Computed values

Formula	Space group	Case	Theory	Change in cell volume [%]
ordered W0.75Mo0.25O3	I4mm	at 12 GPa	PBEsol	-5.702